Calculated properties

AgCa2 (I4/mcm, #140) by r2SCAN => density of states within about 0.2 eV of the Fermi level 0.719 states/eV per atom
Sn2HfSiO8 (Pmmm, #47) by HSE06 (remark: doubtful: a label or description may not fit the structure that was computed) => energy relative to the Immm order 65.16 meV/atom